Simulation summary

Task: estimate the r2SCAN+rVV10 result for the band of the antisymmetric C-H stretch of CH3 bonded to Si (4 modes per cell) at the reacting site after the step O-H* + SiMe3(NEt2) → O-SiMe2(NEt2)* + CH4 on amorphous SiO₂ surface with 4.1 OH groups per nm² (1.5 nm² cell) (remark: such values missed their lab check in r2SCAN+rVV10; one small patch, and a learned potential made the glass; the product may have lower forms).
Answer: harmonic freq. (intensity-weighted avg.) 3102 cm-1, anharmonic vibrational frequency in the Morse approximation 2975 cm-1 and harmonic frequency ω of the deuterated analog (D for H) 2293 cm-1

Q: What does r2SCAN+rVV10 give for the band of the antisymmetric Si-N stretch of N bonded to Hf and two Si (one mode per cell) at the reacting site after the step N-H* + HfBr4 → N-HfBr3* + HBr on β-Si3N4(0001) with 6.0 NH2 and 6.0 NH per nm² (1.5 nm² cell) (remark: such values missed their lab check in r2SCAN+rVV10; the product may have lower forms)?
A: The vibrational frequency in the harmonic approximation is 1049 cm-1 and the harmonic frequency ω of the deuterated analog (D for H) is 1047 cm-1.

Task: estimate the RPBE at r2SCAN's lattice result for Ta on Hf's site next to interstitial H in monoclinic HfO2 [P21/c] (charge -1, C1 symmetry, local vibrational mode: the highest of 3, mainly a stretch of Ta-H).
Answer: vibrational frequency in the harmonic approximation 1713 cm-1

Task: estimate the rev-vdW-DF2 result for the band of the rock of GeH2 bonded to Ge and Si (mixed with the rock of GeH3 bonded to Ge; one mode per cell) at the reacting site after the step Ge2H6(g) → Ge2H5* + H* (at two bonded surface atoms (bare Si and bare Si)) on Si(110) surface with all other sites capped by H (1.3 nm² cell) (remark: the product may have lower forms; less sure, as it couples to atoms that were held).
Answer: vibrational frequency in the harmonic approximation 313 cm-1

Task: estimate the r2SCAN+rVV10 result for the band of the bend of CH bonded to two C and Ru (mixed with the C-C stretch of CH bonded to two C and Ru; the highest in wavenumber of 5 such; 3 modes per cell) at the reacting site after the step RuCp2 → C10H9Ru* + H* (RuCp2 dissociates at a C-H bond of a ring) on Ru(0001) with 0.25 ML of O in hcp hollows, (2×2) (1.0 nm² cell) (remark: such values missed their lab check in r2SCAN+rVV10; the product may have lower forms).
Answer: harmonic freq. (intensity-weighted avg.) 1429 cm-1 and harmonic frequency ω of the deuterated analog (D for H) 1320 cm-1